According to transition-state theory on HSE06-D3(BJ)//r2SCAN+rVV10, the etch step (*Si)3Si(CH3) + HF(g) + H2O(g) → (*Si)2SiF(CH3) + *SiH + H2O(g) (HF breaking the Si-Si back bond, with H2O as the proton's relay) on CH<sub>3</sub>-terminated Si(111) (one CH<sub>3</sub> per top-layer Si) (simulation cell of 1.15 nm²) (remark: r2SCAN+rVV10 missed its lab check on barriers) has a log10 of the rate constant in s⁻¹ for passage from the adsorbed state through the TS at 25 °C of -45.4, a log10 of the rate constant in s⁻¹ for passage from the adsorbed state through the TS at 250 °C of -21.9 and a log10 of the rate constant in s⁻¹ for passage from the adsorbed state through the TS at 600 °C of -9.4.

At the transition-state theory on ωB97M-V//r2SCAN+rVV10 level, the reaction SiH3* + H* → SiH2* + H2(g) (elimination from an adsorbed fragment; the group's H leaves with the other site's H) at an atom of a step's edge and the lower terrace's nearest (Si-SiH3 and C-H) on otherwise hydrogen-terminated 4H-SiC(000-1) surface with steps one bilayer high (A = 2.62 nm² per surface cell) (remark: not checked against measurements) shows a base-10 logarithm of the barrier-crossing rate constant in s⁻¹ at 1100 °C of 0.6, a base-10 logarithm of the barrier-crossing rate constant in s⁻¹ at 1350 °C of 2.5 and a base-10 logarithm of the barrier-crossing rate constant in s⁻¹ at 1600 °C of 3.9.

According to transition-state theory on HSE06-D3(BJ)//r2SCAN+rVV10, the reaction Mg(C5H5)2(g) + H* → MgC5H5* + C5H6(g) (exchange with a surface group; the molecule's C atom bonds to the surface group's H atom, and the rest of the molecule stays on the surface) at a surface N adatom on N-adatom 2×2 surface of AlN(0001), covered with H (A = 1.00 nm² per surface cell) (remark: not checked against measurements; a higher saddle may lie on the way; the products lie above the transition state; the saddle covers only a later part of the step) has a base-10 logarithm of the rate constant (s⁻¹) at 1100 °C, with the start of the path as the reference state of 8.2, a base-10 logarithm of the rate constant (s⁻¹) at 1350 °C, with the start of the path as the reference state of 8.9 and a base-10 logarithm of the rate constant (s⁻¹) at 1600 °C, with the start of the path as the reference state of 9.4.

According to transition-state theory on r2SCAN+rVV10, the reaction MoF6 → MoF5* + F* (dissociative adsorption) on bare Al(111) (1.10 nm² cell) (remark: this method missed its lab check on barriers; a barrierless path may exist) has a common logarithm of the rate constant in s⁻¹ for the adsorbed reactant to cross the barrier at 100 °C of 10.3, a common logarithm of the rate constant in s⁻¹ for the adsorbed reactant to cross the barrier at 200 °C of 10.9, a common logarithm of the rate constant in s⁻¹ for the adsorbed reactant to cross the barrier at 300 °C of 11.2 and a common logarithm of the rate constant in s⁻¹ for the adsorbed reactant to cross the barrier at 400 °C of 11.5.

According to transition-state theory on RPBE//r2SCAN+rVV10, the reaction N-Hf(NEtMe)3* + N2H4 → N-Hf(NEtMe)2(NHNH2)* + HNEtMe (co-reactant's ligand exchange; following N-H* + Hf(NEtMe)4 → N-Hf(NEtMe)3* + HNEtMe; the grafted Hf is bonded to one NH and one NH2 of the surface) on β-Si<sub>3</sub>N<sub>4</sub> (0001) surface with NH<sub>2</sub> and NH densities of 6.0 and 6.0 nm⁻², respectively (A = 1.50 nm² per surface cell) (remark: r2SCAN+rVV10 missed its lab check on barriers; a higher saddle may lie on the way) has a common logarithm of the rate constant in s⁻¹ for the adsorbed reactant to cross the barrier at 100 °C of -2.6, a common logarithm of the rate constant in s⁻¹ for the adsorbed reactant to cross the barrier at 200 °C of 0.8, a common logarithm of the rate constant in s⁻¹ for the adsorbed reactant to cross the barrier at 300 °C of 2.9 and a common logarithm of the rate constant in s⁻¹ for the adsorbed reactant to cross the barrier at 400 °C of 4.5.

According to transition-state theory on rev-vdW-DF2//r2SCAN+rVV10, the reaction CH3* + H* → CH4(g) (recombinative desorption) at two neighbouring top atoms (Ga-CH3 and Ga-H) on otherwise H-terminated Al<sub>0.25</sub>Ga<sub>0.75</sub>N(0001) (3/4 ML H, 1.04 nm² supercell) (remark: r2SCAN+rVV10 missed its lab check on barriers; one random arrangement of the alloy) has a base-10 logarithm of the barrier-crossing rate constant in s⁻¹ at 700 °C of 1.3, a base-10 logarithm of the barrier-crossing rate constant in s⁻¹ at 900 °C of 3.3 and a base-10 logarithm of the barrier-crossing rate constant in s⁻¹ at 1100 °C of 4.7.

According to transition-state theory on r2SCAN+rVV10, the reaction BH3 → BH2* + H* (dissociative adsorption) on W(110) clean surface (A = 1.13 nm² per surface cell) (remark: this method missed its lab check on barriers) has a common logarithm of the rate constant in s⁻¹ for the adsorbed reactant to cross the barrier at 100 °C of 9.8, a common logarithm of the rate constant in s⁻¹ for the adsorbed reactant to cross the barrier at 200 °C of 10.7, a common logarithm of the rate constant in s⁻¹ for the adsorbed reactant to cross the barrier at 300 °C of 11.2 and a common logarithm of the rate constant in s⁻¹ for the adsorbed reactant to cross the barrier at 400 °C of 11.6.

At the transition-state theory on r2SCAN+rVV10 level, the reaction AsH2C(CH3)3(g) → AsHC(CH3)3* + H* (dissociative adsorption; AsHC(CH3)3 goes to the Si atom and H to the Ge atom) at the two atoms of one dimer (bare Si and bare Ge) on otherwise H-passivated Si(001)-2×1 surface (A = 2.36 nm² per surface cell) (remark: this method missed its lab check on barriers) shows a common logarithm of the rate constant in s⁻¹ for the adsorbed reactant to cross the barrier at 400 °C of 9.1, a common logarithm of the rate constant in s⁻¹ for the adsorbed reactant to cross the barrier at 600 °C of 10.0, a common logarithm of the rate constant in s⁻¹ for the adsorbed reactant to cross the barrier at 800 °C of 10.5 and a common logarithm of the rate constant in s⁻¹ for the adsorbed reactant to cross the barrier at 1000 °C of 10.9.